Compound	Symmetry	Case	Theory	Remark	Result
CCCCC(a) → CCCC(a) + C(a) on the molybdenum (321) surface	-	-	rev-vdW-DF2	this method missed its lab check	activation barrier from the adsorbed reactant 0.73 eV
CH3NH2* ⟶ CH3NH* + H* at the Si-terminated (011) facet of PtSi (lattice constants b < a < c)	-	-	RPBE//rev-vdW-DF2	not checked against measurements	reaction energy (each species adsorbed separately) -0.57 eV
an isolated pair of neutral H and Ir atoms	-	lowest electronic state found, relative to the separate atoms	scalar-relativistic Hartree-Fock	not checked against measurements; lacks spin-orbit coupling, which matters here	interaction energy (0.45 Å apart) 181.7 eV; interaction energy (0.5 Å apart) 132.9 eV; interaction energy (0.6 Å apart) 73.09 eV; interaction energy (0.7 Å apart) 41.23 eV; interaction energy (0.8 Å apart) 23.41 eV; interaction energy (0.9 Å apart) 13.04 eV
4H-silicon carbide	-	Te_{Si}–Vac_{Si} pair, in the lowest form on its migration path	DFT (r2SCAN)	not checked against measurements	relaxation volume (charge -2, Fermi level at the valence band top) 5.7 Å³; relaxation volume (charge -2, Fermi level at the conduction band bottom) 5.0 Å³
free-standing (110) slab of polar orthorhombic (Pca21) ZrO2 with 8 cation layers	-	polar axis c, with 3 HF taken up on each face per 37 Å² cell	r2SCAN+rVV10	not checked against measurements; sensitive to the arrangement of H; the k-mesh can miss a band edge	electron affinity (from the bulk band edge, mean of both faces) 3.49 eV
F-doped anatase TiO2 with 4 F substituting for O and 1 titanium vacancy per 8 formula units	-	lowest arrangement found, stress-free, space group P2, the ideal anatase cell's axes a ≤ b	PBEsol on r2SCAN+rVV10 geometries	not checked against measurements	mean Born effective charge of F along a -1.72 e; mean Born effective charge of F along b -1.72 e; mean Born effective charge of F along c -1.33 e
Si	Fd-3m	interstitial Ti at the 30° Shockley partial, Burgers vector 1/6⟨112⟩, line along ⟨110⟩, glide plane (111), core structure: glide set, with its core atoms paired along the line, one defect per 15.4 Å of line	HSE06 on r2SCAN geometries	the same calculation in r2SCAN missed its lab check	binding energy to the dislocation (positive if they attract, charge +1) 0.11 eV; binding energy to the dislocation (positive if they attract, charge 0) 0.19 eV
the reaction OCCHCO* → CHCO* + CO* on Co(0001)	-	-	harmonic transition-state theory on rev-vdW-DF2	this method missed its lab check on barriers	log10 of the forward rate constant in s⁻¹ (200 °C) 9.2; log10 of the forward rate constant in s⁻¹ (300 °C) 10.0; log10 of the forward rate constant in s⁻¹ (400 °C) 10.6; log10 of the backward rate constant in s⁻¹ (300 °C, per site at unit coverages) 1.3
aqueous oxidation of the Si-Si bond of Si(OH)3-SiH2BH3⁻ (a cluster model of boron-doped silicon) by H2O2	-	3 further explicit waters, etchant at 1 mol/L, an alternative to the lowest path found, one-step oxidation	PBE0-D3(BJ)/SMD//B3LYP-D4	this method missed its lab check	Gibbs energy barrier at 25 °C (largest rise from the reactants or any minimum reached first) 109.1 kJ/mol
aqueous cleavage of the Sb-O bond of Sb(OH)2-OSb(OH)2 (a cluster model of the native oxide of a III-V compound of Sb) by OH⁻	-	3 further explicit waters, etchant at 1 mol/L, associative path	LC-ωPBE-D3(BJ)/SMD//B3LYP-D4	this method missed its lab check	Gibbs energy of the reactant complex relative to the separated reactants (25 °C) 4.6 kJ/mol; Gibbs energy of the first transition state relative to the separated reactants (Sb-O forms and H transfer, 25 °C) 28.3 kJ/mol; Gibbs energy of the intermediate relative to the separated reactants (adduct, 25 °C) 14.4 kJ/mol; Gibbs energy of the second transition state relative to the separated reactants (Sb-O forms and Sb-O breaks, 25 °C) 27.7 kJ/mol; Gibbs energy of the product complex relative to the separated reactants (25 °C) 18.4 kJ/mol
substitutional Sb at a site 4.6 Å below the W(100) surface	-	-	RPBE on rescaled rev-vdW-DF2 geometries	the same calculation in rev-vdW-DF2 missed its lab check on pure metals	substitution energy (Sb taken from gaseous SbH3 minus 3/2 H2, W returned to solid W) 1.59 eV
MoS2 monolayer on a polar single-layer CuBiP2S6 substrate	-	2×2 on 1×1 cells, the polar layer strained to fit, the polar layer's dipole away from MoS2, which lies on its side without the Cu	optB86b-vdW	not checked against measurements	computed band gap 1.6 eV
amorphous In-Ga-Zn oxide (In:Ga:Zn = 1:3:2)	-	Ga atom (bonded to 4 O; 3.73 Å from the defect) at interstitial H (charge -1; as a hydroxyl; nearest metals Ga at 2.4 Å, In at 2.7 Å, In at 2.8 Å, Ga at 3.1 Å and Zn at 3.4 Å)	HSE06 on r2SCAN geometries	such values missed their lab check; a learned potential made the glass; metals trap two of the electrons, and in HSE06 such forms are almost never as stable as charge +1	quadrupole coupling C_Q of ⁷¹Ga 12.6 MHz
single Rh impurity atom in fluorosilicate glass (FSG) (SiOF) with 7% F	-	charge +1, mean over cells' lowest sites	DFT (r2SCAN)	the glass is a bond-switching model	Bader charge of Rh 0.76 e; net spin moment 2 μB
amorphous In-Ga-Zn oxide (In:Ga:Zn = 4:2:3)	-	O atom (bonded to 4 In; 3.01 Å from the defect) at interstitial H (charge +1; as a hydroxyl; nearest metals Zn at 2.3 Å, Zn at 2.6 Å, Zn at 2.7 Å, In at 2.8 Å and In at 2.8 Å)	DFT (r2SCAN)	such values missed their lab check; a learned potential made the glass	quadrupole coupling C_Q of ¹⁷O 1.85 MHz; field-gradient asymmetry η 0.79
B-tantalum pentoxide	-	Cd_{Ta}	r2SCAN with HSE06 band edges + a polaron self-interaction correction	the host's gap is unsure; the carriers probably lie mostly on the host's atoms	transition level above valence band (+1/-2) 1.43 eV; transition level below conduction band (+1/-2) 3.31 eV; transition level above valence band (-2/-3) 1.44 eV; transition level below conduction band (-2/-3) 3.30 eV
a-Al2O3 (7.2 OH/nm²)	-	reaction O-H* + Ru(tmm)(CO)3 → O-Ru(CO)3(tmm·H)* (Ru(tmm)(CO)3 = tricarbonyl(trimethylenemethane)ruthenium) at a full inhibitor layer of (dimethylamino)trimethylsilane (bound by SiMe3(NMe2) + H* → SiC3H9* + C2H7N; 2.7 per nm²), 1.11 nm² cell, gas at 10 Pa	transition-state theory on optB88-vdW//r2SCAN+rVV10	not checked against measurements; one patch of a glass that a learned potential made; the product can fall back, so it assumes a further step that takes 1 s; the slab has a lower form; with estimated vibrations	log10 of the net rate per site in s⁻¹, ignoring competing reactions (150 °C) -28.3; log10 of the net rate per site in s⁻¹, ignoring competing reactions (250 °C) -25.6; log10 of the net rate per site in s⁻¹, ignoring competing reactions (350 °C) -23.7
substitutional fluorine impurity (F_O) in low-density (4.75 g cm⁻³) amorphous InGaZnO4	-	at an O site originally bonded to Ga at 1.82 Å, In at 2.15 Å, In at 2.16 Å	HISS	a learned potential made the glass; not checked against measurements; one site in one model; includes a lasting rearrangement of the glass	transition level below conduction band (+1/-1) 0.10 eV
ionization equilibrium [Ge(H3SiO4)(OH)4]⁻ ⇌ H⁺ + [Ge(H2SiO4)(OH)4]²⁻ in water	-	ligand, in any protonation state: silicate	PBE0-D3(BJ)/SMD//B3LYP-D4 with 12 explicit outer waters	the same calculation in ωB97M-V/SMD missed its lab check; the method's mean absolute error on like measurements is 2.2 log units	pKa at 25 °C 9.3
α-quartz silica	-	As_{Si}–Ge_{Si} pair, charge -1	DFT (r2SCAN)	-	Bader charge of O (one atom 0.8 Å from the defect's centre) -1.21 e; Bader charge of O (one atom 2.2 Å from the defect's centre) -1.48 e; Bader charge of O (one atom 2.3 Å from the defect's centre) -1.47 e; Bader charge of O (mean over 2 atoms 2.8 Å from the defect's centre) -1.44 e; Bader charge of O (one atom 2.9 Å from the defect's centre) -1.47 e; Bader charge of O (one atom 3.0 Å from the defect's centre) -1.47 e
the reaction cyclo[C(CH2CH3)(O)CCHCHCH]* → cyclo[C(CH2CH3)(O)CCCHCH]* + H* on Ru(10-15)	-	-	optB88-vdW//rev-vdW-DF2	not checked against measurements	reaction energy (each species adsorbed separately) -0.15 eV
pseudomorphic Au on Rh(100)	-	-	r2SCAN+rVV10	this method missed its lab check on wetting	energy per atom to add monolayer 1 from the unstrained bulk metal (negative if it wets) -0.50 eV; energy per atom to add monolayer 2 from the unstrained bulk metal 0.04 eV; energy per atom to add monolayer 3 from the unstrained bulk metal 0.08 eV; change in surface energy from the first monolayer, against the bulk metal -1.12 J/m²; binding energy per atom of the first monolayer against free atoms (positive if bound) 4.32 eV; energy per atom to bury the first monolayer under the substrate's top layer 1.00 eV
elementary step CpAl(N(CH3)2)2* → CpAl(N(CH3)2)* + N(CH3)2* over NiAl(110) with mixed Al/Ni termination	-	-	r2SCAN+rVV10//rev-vdW-DF2	the same calculation in rev-vdW-DF2 missed its lab check	activation barrier from the adsorbed reactant 0.72 eV; energy of the transition state relative to the gas-phase reactant -1.96 eV
bare amorphous HfO2 surface	-	ligand transfer O* + Hacnac → O-H* + acnac* (acnac = 4-iminopent-2-en-2-olate), which hands acnac to a top Hf atom (originally bonded to 5 O), 1.19 nm² cell	transition-state theory on HSE06-D3(BJ)//r2SCAN+rVV10	not checked against measurements; one patch of a glass that a learned potential made	log10 of the rate constant of crossing the barrier in s⁻¹ (from the adsorbed state, 150 °C) 9.6; log10 of the rate constant of crossing the barrier in s⁻¹ (from the adsorbed state, 250 °C) 10.2; log10 of the rate constant of crossing the barrier in s⁻¹ (from the adsorbed state, 350 °C) 10.6
gaseous AsH2(SMe)	-	name: (methanethiolato)arsine	ωB97M-V without VV10//ωB97X-D3(BJ)	-	dipole moment 1.61 D
gas-phase dissociative ionization e⁻ + (CH2SiCl2)2 → C2H3Cl4Si2⁺ (SMILES Cl[Si]1(Cl)[CH][Si](Cl)(Cl)C1) (rearranged) + H + 2 e⁻	-	parent molecule: 1,1,3,3-tetrachloro-1,3-disilacyclobutane	r2SCAN-D4//ωB97X-D3(BJ)	not checked against measurements	thermochemical threshold energy at 0 K 12.59 eV
self-trapped holes (a peroxide at charge +2) in amorphous In-Ga-Zn oxide (In:Ga:Zn = 3:1:1)	-	on atoms within a few Å of an O site at the top of the valence band, originally bonded to Zn at 1.88 Å, Zn at 1.97 Å, In at 2.09 Å	DFT (r2SCAN)	a learned potential made the glass; not checked against measurements, and a related check on crystals missed; one site in one model; the holes would rather be in the valence band	transition level below conduction band (+2/0) 1.42 eV; transition level above valence band (+2/0) -0.19 eV
fluorine-on-oxygen substitutional defect in amorphous indium-gallium-zinc oxide (In:Ga:Zn molar ratio of 2:3:1)	-	at an O site originally bonded to Ga at 1.86 Å, Ga at 1.87 Å, In at 2.30 Å, Fermi level at the conduction band minimum, against ½F2 and ½O2	hybrid DFT (HSE06)	a learned potential made the glass; not checked against measurements; one site in one model	formation energy (charge +1) -0.62 eV; formation energy (charge -1) 0.54 eV
Li3Pb	Fm-3m, #225	r2SCAN structure	r2SCAN + SOC	-	ballistic conductance per area (across the (001) plane) 0.452 ×10¹⁵ S/m²; ballistic conductance per area (across the (110) plane) 0.474 ×10¹⁵ S/m²; ballistic conductance per area (across the (111) plane) 0.492 ×10¹⁵ S/m²
gaseous Cu(guan)	-	guan: N,N'-diisopropyl-2-dimethylamidoguanidinato	PBE0-D3(BJ)	-	dipole moment 0.66 D; HOMO energy -5.20 eV; computed HOMO-LUMO gap 3.71 eV; zero-point energy 758.3 kJ/mol; standard entropy at 298 K 540 J/(mol K); harmonic wavenumber of the strongest infrared band 1508 cm-1
amorphous TaC	-	melt-quenched	DFT (PBEsol)	some light atoms bonded to each other; a learned potential made the glass	shortest distance from C to the nearest C 1.33 Å; shortest distance from C to the nearest Ta 1.99 Å; shortest distance from Ta to the nearest Ta 2.68 Å
gas-phase dissociative ionization e⁻ + PH2(tBu) → PH2 + tBu⁺ + 2 e⁻	-	-	r2SCAN-D4//ωB97X-D3(BJ)	not checked against measurements	thermochemical threshold energy at 0 K 9.19 eV